DFT results

[HSE06 + one-dimensional multiphonon theory] beta-Si3N4 (space group P63/m), O on N's site next to interstitial H, on the N site with 3 Si neighbours at a mean 1.74 Å, net spin 0 μB at charge -2 and 1 μB at charge -3, in a metastable form at charge -2 (remark: it has rearranged away from the named sites; one charge is never the lowest (negative U); the pair isn't bound at some charges; the repulsion is overstated; such values missed their lab check badly, and real capture can be far faster): direct multiphonon electron capture cross-section at room temperature, charge state -2 = 4.3e-24 cm², direct multiphonon electron capture cross-section at 450 K, charge state -2 = 1.7e-22 cm², electron capture coefficient Cn at room temperature by direct multiphonon capture, initial charge state -2 = 5.9e-17 cm³/s, apparent activation energy for thermally activated electron capture, from σn(T) near 300 K, capture at charge -2 = 0.26 eV